DFT (r2SCAN) predicts that S at the coincidence interface of Mo(110) with N-terminated TiN(111) (one solute atom per 0.98 nm², matched at 14:13 surface cells, rotated by 0.8°, TiN strained by 0.2% and -2.7%) (remark: not checked against measurements; an idealized interface, with no sites tried inside the TiN; the fracture surfaces are metastable) has a surface segregation energy E$_{seg}$^surf relative to substitution in bulk Mo, solute on the Mo fracture surface (negative if bound) of -5.15 eV.

DFT (r2SCAN) gives Ta at the (530)[001] Σ17 symmetric tilt GB in bcc Mo (one solute atom per 0.87 nm²) (remark: not checked against measurements) a surface segregation energy from a substitutional site in bulk Mo, solute left at its as-cleaved site (negative if bound) of 0.08 eV.